First-principles data

PaAcCa₂Sb₄ in P2/m, no. 10 was studied in r²SCAN+rVV10 shifted to the HSE06 gap, where its refractive index at 589 nm (nearly perpendicular to the ab plane) equals 3.12, its refractive index at 589 nm (along b) equals 3.31 and its refractive index at 589 nm (at 3° from a) equals 3.23.
Cs2MnBr4 in Pnma was studied in r²SCAN+U+rVV10 shifted to the HSE06 gap, where its refractive index at 589 nm (along a) equals 1.77, its refractive index at 589 nm (along b) equals 1.75 and its refractive index at 589 nm (along c) equals 1.75.
PtAgO₂ in C2/m, no. 12 was studied in r²SCAN shifted to the HSE06 gap, where its refractive index at 589 nm (along b) equals 3.49, its refractive index at 589 nm (nearly perpendicular to the ab plane) equals 3.49 and its refractive index at 589 nm (at 9° from a) equals 4.90.
Within r²SCAN+rVV10 shifted to the HSE06 gap, NpRbS₂ in R3̄m, no. 166 is found to have a refractive index at 589 nm (across c) of 2.73 and a refractive index at 589 nm (along c) of 2.22.
Within r²SCAN+rVV10 shifted to the HSE06 gap, SnHg₂KBr₈ in P1̄, no. 2 is found to have a refractive index at 589 nm (at 30° from b) of 2.04, a refractive index at 589 nm (at 30° from a) of 2.18 and a refractive index at 589 nm (at 23° from c) of 2.37.
Co₂SrF₆ in P3̄1m, no. 162 was studied in r²SCAN+U shifted to the HSE06 gap, where its refractive index at 589 nm (across c) equals 1.49 and its refractive index at 589 nm (along c) equals 1.47.
LaCaON in P4/mmm, no. 123 was studied in r²SCAN shifted to the HSE06 gap, where its refractive index at 589 nm (across c) equals 2.57 and its refractive index at 589 nm (along c) equals 2.23.
YBaIO₆ in P312, no. 149 was studied in r²SCAN shifted to the HSE06 gap, where its refractive index at 589 nm (across c) equals 1.81 and its refractive index at 589 nm (along c) equals 1.76.